Computed values

When the reaction CH3C(O)CHC(CH2)O* → CH2C(O)CHC(CH2)O* + H* on Mo(111) is calculated with r2SCAN+rVV10//rev-vdW-DF2 (remark: not checked against measurements), the Δ_rE for separately adsorbed species is -0.45 eV.
We ran optB88-vdW//rev-vdW-DF2 on the surface dissociation step CHCHCHC* + * → CHCHCC* + H* on Al/Ir-terminated IrAl(110) (remark: not checked against measurements) and found that its Δ_rE for separately adsorbed species is 0.09 eV.